Formula; Case; Functional; Remark; Result
methylated amorphous SiO₂ with 2.8 Si-CH₃/nm² and 1.4 OH/nm² (model of SiOCH); "reaction O-H* + AlHMe2 → O-AlHMe* + CH4 (AlHMe2 = hydridodimethylaluminium) at a full inhibitor layer of (dimethylamino)trimethylsilane (bound by SiMe3(NMe2) + H* → SiC3H9* + C2H7N; 0.7 per nm²), surface cell area 1.45 nm²"; r2SCAN+rVV10; "one patch of a glass that a learned potential made; the slab may have a lower form"; "reacting H-C distance at the transition state 1.55 Å; reacting Al-O distance at the transition state 1.94 Å; reacting O-H distance at the transition state 1.16 Å; reacting Al-C distance at the transition state 2.07 Å"
amorphous HfO2 with 6.7 OH per nm²; "reaction [C6H5N]H* + LaCp3 → [C6H5N]La(C5H5)2* + CpH (LaCp3 = tris(cyclopentadienyl)lanthanum) at a full inhibitor layer of aniline (bound by aniline + OH* → C6H6N* + H2O; 4.2 per nm²), less one molecule per cell,, 1.19 nm² cell"; r2SCAN+rVV10; one patch of a glass that a learned potential made; "reacting H-C distance at the transition state 1.20 Å; reacting La-N distance at the transition state 2.75 Å; reacting N-H distance at the transition state 1.70 Å; reacting La-C distance at the transition state (shortest of 5) 2.96 Å; reacting La-C distance at the transition state (longest of 5) 3.19 Å"
amorphous InGaZnO₄ with 6.9 OH/nm²; "reaction O-H* + Ru(EtCp)2 → O-Ru(EtCp)* + EtCpH (Ru(EtCp)2 = bis(ethylcyclopentadienyl)ruthenium) at a full inhibitor layer of aniline (bound by aniline + OH* → C6H6N* + H2O; 4.3 per nm²), surface cell area 1.16 nm²"; r2SCAN+rVV10; "one patch of a glass that a learned potential made; the slab has a lower form"; "reacting H-C distance at the transition state 1.10 Å; reacting Ru-O distance at the transition state 2.85 Å; reacting O-H distance at the transition state 2.03 Å; reacting Ru-C distance at the transition state (shortest of 5) 2.12 Å; reacting Ru-C distance at the transition state (longest of 5) 2.53 Å"
amorphous Si3N4 with 4.3 NH2 and 4.3 NH per nm²; "reaction N-H* + Ru(EtCp)2 → N-Ru(EtCp)* + EtCpH (Ru(EtCp)2 = bis(ethylcyclopentadienyl)ruthenium) at a full inhibitor layer of (3-aminopropyl)triethoxysilane (bound by APTES → SiC9H22NO3* + H*; 1.7 per nm²), less one molecule per cell,, 1.16 nm² cell"; r2SCAN+rVV10; "an unconfirmed saddle; one patch of a glass that a learned potential made; the slab has a lower form"; "reacting H-C distance at the transition state 1.29 Å; reacting Ru-N distance at the transition state 2.14 Å; reacting N-H distance at the transition state 1.41 Å; reacting Ru-C distance at the transition state (shortest of 5) 2.16 Å; reacting Ru-C distance at the transition state (longest of 5) 2.98 Å"
clean Ru(101̄0) surface; "reaction [C6H5N]H* + Ru(EtCp)2 → [C6H5N]Ru(EtCp)* + EtCpH (Ru(EtCp)2 = bis(ethylcyclopentadienyl)ruthenium) at a full inhibitor layer of aniline (bound by aniline → C6H6N* + ½ H2; 3.3 per nm²), surface cell area 0.92 nm²"; r2SCAN+rVV10; "a spectator ligand has slipped on or left its metal; an unconfirmed saddle; r2SCAN+rVV10's magnetism here may be an artefact"; "reacting H-C distance at the transition state 2.17 Å; reacting Ru-N distance at the transition state 2.15 Å; reacting N-H distance at the transition state 1.58 Å; reacting Ru-C distance at the transition state (shortest of 5) 2.14 Å; reacting Ru-C distance at the transition state (longest of 5) 2.19 Å"
clean TiN(100); "reaction [C6H5N]H* + NiCp2 → [C6H5N]Ni(C5H5)* + CpH (NiCp2 = bis(cyclopentadienyl)nickel) at a full inhibitor layer of aniline (bound by aniline → C6H6N* + ½ H2; 4.5 per nm²), less one molecule per cell,, surface cell area 1.78 nm²"; r2SCAN+rVV10; a spectator ligand has slipped on or left its metal; "reacting H-C distance at the transition state 1.32 Å; reacting Ni-N distance at the transition state 2.05 Å; reacting N-H distance at the transition state 1.40 Å; reacting Ni-C distance at the transition state (shortest of 5) 2.22 Å; reacting Ni-C distance at the transition state (longest of 5) 3.19 Å"
Si₀.₅Ge₀.₅(100) whose mixed Si-Ge dimers bear OH on Si and H on Ge, on alternating sides of the row; "reaction O-H* + Ru(tmm)(CO)3 → O-Ru(CO)3(tmm·H)* (Ru(tmm)(CO)3 = tricarbonyl(trimethylenemethane)ruthenium) at a full inhibitor layer of (dimethylamino)trimethylsilane (bound by SiMe3(NMe2) + H* → SiC3H9* + C2H7N; 3.3 per nm²), less one molecule per cell,, surface cell area 1.22 nm²"; r2SCAN+rVV10; one random arrangement of the alloy; "reacting H-C distance at the transition state 1.23 Å; reacting Ru-O distance at the transition state 2.86 Å; reacting O-H distance at the transition state 1.49 Å; reacting Ru-C distance at the transition state 2.66 Å"
amorphous Al₂O₃ with 7.2 OH/nm²; "reaction O-H* + InCp → O-In* + CpH (InCp = (cyclopentadienyl)indium) at a full inhibitor layer of (dimethylamino)trimethylsilane (bound by SiMe3(NMe2) + H* → SiC3H9* + C2H7N; 2.7 per nm²), surface cell area 1.11 nm²"; r2SCAN+rVV10; "one patch of a glass that a learned potential made; the slab has a lower form"; "reacting H-C distance at the transition state 1.40 Å; reacting In-O distance at the transition state 3.06 Å; reacting O-H distance at the transition state 1.26 Å; reacting In-C distance at the transition state (shortest of 5) 2.91 Å; reacting In-C distance at the transition state (longest of 5) 3.11 Å"
amorphous Si2N2O with 1.7 NH2, 3.4 OH and 3.4 NH per nm²; "reaction O-H* + Ru(EtCp)2 → O-Ru(EtCp)* + EtCpH (Ru(EtCp)2 = bis(ethylcyclopentadienyl)ruthenium) at a full inhibitor layer of (dimethylamino)trimethylsilane (bound by SiMe3(NMe2) + H* → SiC3H9* + C2H7N; 2.5 per nm²), less one molecule per cell,, 1.18 nm² cell"; r2SCAN+rVV10; "one patch of a glass that a learned potential made; the slab has a lower form"; "reacting H-C distance at the transition state 1.16 Å; reacting Ru-O distance at the transition state 2.83 Å; reacting O-H distance at the transition state 1.68 Å; reacting Ru-C distance at the transition state (shortest of 5) 2.18 Å; reacting Ru-C distance at the transition state (longest of 5) 2.43 Å"
wurtzite-structure (B4) CoO(0001) with 5.7 bridging OH per nm², standing in for the native oxide of cobalt; "reaction O-H* + Ru(tmm)(CO)3 → O-Ru(CO)3(tmm·H)* (Ru(tmm)(CO)3 = tricarbonyl(trimethylenemethane)ruthenium) at a full inhibitor layer of butylphosphonic acid (bound by BuPO3H2 → PC4H10O3* + H*; 2.8 per nm²), surface cell area 1.40 nm²"; r2SCAN+rVV10; "a surface atom is drawn up, over an unknown barrier; an unconfirmed saddle; other bonds change too"; "reacting H-C distance at the transition state 2.89 Å; reacting Ru-O distance at the transition state 2.61 Å; reacting O-H distance at the transition state 0.97 Å; reacting Ru-C distance at the transition state 3.22 Å"